aqueous-phase [Cr(NH3)6]3+, spin-3/2 octahedral complex
functional: ωB97M-V/SMD//B3LYP-D4 with no outer waters
intrinsic atomic orbital charge on Cr: 1.48 e
mean intrinsic atomic orbital charge per ammonia ligand: 0.25 e
intrinsic atomic orbital charge on the most positive H: 0.349 e
spin population on Cr: 3.11